Computed values

| crystal | space group | system | theory | remark | result |
|---|---|---|---|---|---|
| an extra Ag atom in amorphous Ru70Ta30 | - | relaxed from the largest voids, mean over sites | PBEsol on r²SCAN geometries | the same calculation in r2SCAN missed its lab check; a learned potential made the glass; single hops understate the barrier to diffusion | migration barrier of the lowest-energy single hop, relative to its starting site 1.86 eV |
| ordered Hf0.5Zr0.5O2 | #7 | V_Zr, polar orthorhombic phase, Hf and Zr in alternate (001) planes, charge -1, spin 1/2, about C1 symmetry, nucleus: Zr with 7 O at 2.09 to 2.32 Å, 2.98 Å from the atom with the most spin | PBEsol on HSE06 geometries | the state is in doubt; the isotropic part lacks core polarization | ⁹¹Zr dipolar hyperfine term T (A∥ = a_iso + 2T) -4.85 MHz |
| polar orthorhombic (Pca21) ZrO2 with Ce on 6.25% of the cation sites | - | (111) film at -2% biaxial strain, one quasi-random Zr30Ce2O64 cell, uniform polarization reversal with the polar and spacer layers swapping roles | GGA-PBEsol | not checked against measurements | ferroelectric switching barrier 20.2 meV per formula unit; energy offset of the reversed-polarization state from the starting state, without dopant migration 0.0 meV per formula unit; Psp (half the switching charge along c) 54.0 μC/cm2 |
| low-density a-InGaZnO4 model with ρ = 5.53 g·cm⁻³ | - | Ga atom (neighbours O at 1.83, 1.83 and 1.86 Å; H at 1.67 Å; nearest metal In at 3.02 Å; 1.67 Å from the defect) at an O vacancy holding one H (charge +1; as H on metal; the missing O was bonded to 2 In, 1 Ga and 1 Zn; nearest metals Ga at 1.7 Å, Zn at 2.0 Å, In at 2.6 Å, In at 2.9 Å and Ga at 3.2 Å) | HSE06 ΔSCF on r²SCAN geometries | not checked against measurements; a learned potential made the glass; without the cell's charged background, about 0.2 eV higher per unit of positive charge | Ga 2p core-level shift (CLS) from the mean Ga binding energy in the pristine film 0.66 eV |
| H atom elimination from CF3OCHF2 upon gas-phase electron capture to leave the CF3OCF2⁻ anion | - | parent molecule: difluoromethyl trifluoromethyl ether | B2GP-PLYP-D3(BJ)//ωB97X-D3(BJ) | not checked against measurements | thermodynamic threshold (T = 0 K) 2.20 eV |
| reaction Hdmap* → dmap* + H* on Ni/Si-terminated NiSi(111) | - | Hdmap: 1-dimethylamino-2-propanol, dmap: 1-dimethylamino-2-propoxide | r²SCAN+rVV10//rev-vdW-DF2 | not checked against measurements | ΔE of reaction with adsorbates at infinite separation -1.60 eV |
| niobium nitride | #187 | molybdenum diffusing by the vacancy mechanism, substitutional on the Nb site, paired with a Nb vacancy, chemical potentials limited by the elemental phases or spontaneous vacancy formation, competing compounds neglected | PBEsol on r²SCAN geometries | the same calculation in r2SCAN missed its lab check; diffusion in real samples may be far faster | Q with thermal equilibrium vacancies (Nb-rich limit) 6.88 eV; Q with thermal equilibrium vacancies (N-rich limit) 4.22 eV |
| NbIr | #51 | structure optimized with r2SCAN, axes chosen so that a > c > b | r²SCAN + Boltzmann transport with a constant mean free path | this method missed its lab check | 1/(e·abs(mean RH)) at 295 K 7.54 ×10²² cm⁻³; Hall mobility per nm of mean free path at 295 K 0.995 cm² V⁻¹ s⁻¹ |
| a free-standing (100) film of 12 cation layers cut from rock salt (Fm-3m) GaN | - | bare | r²SCAN+rVV10 | the same calculation in HSE06 missed its lab check; the k-mesh can miss a band edge | average bulk-referenced IP of the two surfaces 4.88 eV |
| free-standing SnO2(101) thin film (rutile, P42/mnm, 6 cation layers) | - | each surface carrying 1 added NH3 per 27 Å² | one-shot HSE06 on r²SCAN+rVV10 orbitals and geometries | not checked against measurements | specific surface energy (mean of both faces, relative to the crystal and free NH3 at 0 K) 0.7 J m-2; ΔE vs. bulk rutile (P42/mnm) + free NH3 at 0 K 201.2 meV per cation; ΔE per adsorbed NH3 with respect to the clean film (negative when adsorption is favored) -1.576 eV |
| methylated amorphous SiO2 with 2.8 Si-CH3/nm² and 1.4 OH/nm² (model of SiOCH) | - | inhibitor layer of benzotriazole (bound by benzotriazole + OH* → C6H4N3* + H2O), supercell area of 1.45 nm² | HSE06-D3(BJ)//r²SCAN+rVV10 | r2SCAN+rVV10 missed its lab check on layers' densities and losses; another form might fill its gaps; one patch of a glass that a learned potential made; the full layer is unfavourable at 200 °C and 100 Pa; the slab may have a lower form; this layer may not form | stepwise reaction energy per added molecule for a coverage increase from 0 to 0.7 molecules/nm² 0.25 eV; stepwise reaction energy per added molecule for a coverage increase from 0.7 to 1.4 molecules/nm² 1.60 eV |
| gaseous NHBr2⁺ | - | doublet, cation of: dibromoamine | ωB97X-D3(BJ) | - | internuclear separation R(N–H) 1.021 Å; nitrogen–bromine distance (centre to ligand) 1.776 Å; bromine–nitrogen–bromine angle 125 °; bromine–nitrogen–hydrogen angle 118 ° |
| Cu at the Σ5 (210)[001] symmetric tilt grain boundary of Rh (fcc) | - | replacing Rh, 3.1 solute atoms per nm² | LAK + Landauer transport | the same calculation in r2SCAN missed its lab check on pure metals' clean boundaries; may not be converged | solute-induced increase in specific grain boundary resistance 0.124 fΩ m²; Sharvin-corrected specific resistance 0.426 fΩ m²; average probability of electron reflection 50.2 %; area-normalized Landauer conductance 1.180 ×10¹⁵ S/m² |
| clean W(110) | - | thiophene adsorbed, supercell area of 1.13 nm² | r²SCAN+rVV10 | - | energy of molecular adsorption, with negative values meaning bound -3.07 eV |
| isolated neutral Kr–Pd diatomic system | - | lowest-lying electronic state obtained | scalar-relativistic r²SCAN | - | energy gap between the two lowest electronic configurations found at 0.35 Å 0.66 eV; energy gap between the two lowest electronic configurations found at 0.4 Å 0.78 eV; energy gap between the two lowest electronic configurations found at 0.45 Å 0.88 eV; energy gap between the two lowest electronic configurations found at 0.7 Å 0.91 eV |
| reaction SiH2(OH)(g) → SiH(OH)(g) + H(g) | - | - | B2GP-PLYP-D3(BJ)//ωB97X-D3(BJ) | not checked against measurements | D_0 2.37 eV |
| Ge(001)-(2×1):H at an in-plane strain of −3.0% | - | reaction H* + H* → H2(g) (recombinative desorption; both atoms leave one Ge atom) with both atoms from the first of two neighbouring top atoms that aren't dimerised (GeH-H and GeH-H), surface supercell of 2.41 nm² | ωB97M-V//r²SCAN+rVV10 | r2SCAN+rVV10 missed its lab check on barriers | activation barrier 1.83 eV; reverse activation barrier measured from the adsorbed final state 0.63 eV |
| clean Ru(0001) | - | C atom (in CO; bonded to O, and to 3 Ru of the surface) of reacted RuCpEt(CO)2 (split into C8H10ORu (on Ru) and CO (on Ru)), surface coverage 0.99 nm⁻² | RPBE ΔSCF on r²SCAN+rVV10 geometries | not checked against measurements; other products may be lower | core-level C 1s binding-energy shift (relative to C bonded to O and Ru in gaseous RuCpEt(CO)2, after adding the adsorbate-free surface's work function) -2.62 eV |
| amorphous indium gallium zinc oxide with an atomic ratio of In:Ga:Zn = 5:1:3 | - | Zn atom (bonded to 4 O; to 5 O without the defect; 3.55 Å from the defect) at interstitial H (charge -1; as H on metal; nearest metals Zn at 1.7 Å, In at 1.9 Å, In at 2.9 Å, Zn at 3.1 Å and In at 3.5 Å) | r2SCAN meta-GGA | not checked against measurements; a learned potential made the glass; usually not the lowest form at this charge; includes a lasting rearrangement of the glass; without the cell's charged background, about 0.2 eV higher per unit of positive charge; with the core hole its sign may differ | initial-state contribution to the Zn 1s binding energy shift from the average over Zn atoms in the defect-free film 0.44 eV; initial-state contribution to the Zn 1s binding energy shift, referenced to the same atom with no defect present 0.41 eV |
| gas-phase reaction e + OsF4 → OsF3 + F⁺ + 2e | - | - | ωB97M-V//ωB97X-D3(BJ) | not checked against measurements; a ground state's spin is unsure | thermodynamic threshold (T = 0 K) 21.63 eV |
| gaseous Mo(EtCp)H2⁻ | - | quintet, anion of: (ethylcyclopentadienyl)dihydridomolybdenum | ωB97X-D3(BJ) | a ground state's spin is unsure | shortest centre–ligand Mo–C bond distance 2.469 Å; longest center-to-ligand Mo–C distance 2.504 Å; molybdenum–hydrogen distance (centre to ligand) 1.796 Å; smallest EtCp-Mo-H angle 129 degrees; largest EtCp-Mo-H angle 131 degrees; hydrogen–molybdenum–hydrogen angle 100 ° |
| copper | #225 | diffusion of copper-site tungsten via copper vacancies, path: the lowest for long-range travel | GGA-PBEsol | a rival form or path lies close; this method missed its lab check | activation volume for migration (positive when the barrier increases with pressure) -1.1 Å3; minimum ∂Em/∂ε_biax over orientations, (111) plane, tensile strain positive -16 meV/%; strain derivative of the migration barrier for biaxial strain in the (111) plane (tensile positive), maximum over orientations 45 meV/%; minimum strain derivative of the migration barrier over orientations, uniaxial stress along [100] (tensile strain positive) -81 meV/%; (∂Em/∂ε)_max over orientations, uniaxial stress along [100], tension positive 43 meV/% |
| gas-phase dissociative electron attachment e⁻ + La(tBu)Cl2 → LaCl2 + tBu⁻ | - | - | PBE0-D3(BJ)//ωB97X-D3(BJ) | not checked against measurements | thermodynamic threshold (T = 0 K) 2.63 eV |
| the gas-phase dissociation Rh(Me-amd)(CO) → Rh(Me-amd) + CO | - | Me-amd: N,N'-dimethylacetamidinato | PBE0-D3(BJ)//ωB97X-D3(BJ) | not checked against measurements; a ground state's spin is unsure | D_0 2.55 eV |
| Si(110), with one H on each top Si atom | - | etch step (*Si)(*SiH)2SiH + HF(g) → (*SiH)2SiHF + *SiH (HF breaking the Si-Si back bond), 1.25 nm² cell | HSE06-D3(BJ)//r²SCAN+rVV10 with a ωB97M-V cluster correction | r2SCAN+rVV10 missed its lab check on barriers | reaction barrier measured from the adsorbed initial state 2.00 eV; TS energy relative to isolated reactants 1.90 eV; reverse barrier 2.54 eV |
| gaseous W(OH)3 | - | name: trihydroxotungsten | r²SCAN-D4//ωB97X-D3(BJ) | a ground state's spin is unsure | electronic energy difference E(doublet) − E(quartet) 0.12 eV |
| CsCl-type NiAl(110) / about 5 Å of melt-quenched TaN / CsCl-type NiAl(110) junction | - | 3 small samples computed, value for the lowest in energy, bottom layer written first and top layer last, close-packed atomic rows parallel | LAK + Landauer transport | the same calculation in r2SCAN missed its lab check on sharp joins of pure metals; a learned potential made the glass; the film has reacted with the leads | Sharvin-corrected specific resistance 2.92 fΩ m²; average probability of electron reflection 74.9 %; area-normalized Landauer conductance 0.2569 ×10¹⁵ S/m² |
| chlorinated monoclinic HfO2(-111), with 9.2 Cl per nm² | - | reaction Hf(HCOO)3* + Cl* → Hf vacancy + HfCl(HCOO)3(g) at a top Hf atom (originally bonded to 4 O and 3 Cl), 1.31 nm² cell | RPBE//r²SCAN+rVV10 | not checked against measurements; includes the strain of a crowded layer; may include a rearrangement of the surface | energy required for desorption of the etch product 0.25 eV |
| wurtzite GaN with Y on 16.7% of the cation sites | - | (0001) film at -2% biaxial strain, one quasi-random Ga40Y8N48 cell | r²SCAN+rVV10 | - | average AIM (Bader) charge of Ga 1.64 e; average AIM (Bader) charge of Y 1.99 e; average AIM (Bader) charge of N -1.70 e |
| amorphous indium gallium zinc oxide with an atomic ratio of In:Ga:Zn = 1:3:2 | - | Ga atom (bonded to 4 O at 1.82 to 1.85 Å), non-defective cell, melt-quench realization 4 | LAK on r²SCAN geometries | such values missed their lab check; a learned potential made the glass | C_Q (e²qQ/h) of ⁷¹Ga -11.7 MHz |
| an intermediate of the gas-phase oxidative addition PtCl2(CO) + H2 → PtH2Cl2(CO) | - | singlet, with both the old and the new bonds | ωB97M-V//ωB97X-D3(BJ) | not checked against measurements | 298 K enthalpy referenced to the isolated reactants -67.1 kJ mol⁻¹ |
| gas-phase dissociative ionization e⁻ + Ru(allyl)2(CO)2 → Ru(allyl)(CO)2⁺ + allyl + 2 e⁻ | - | - | ωB97M-V//ωB97X-D3(BJ) | not checked against measurements | thermodynamic threshold (T = 0 K) 9.62 eV |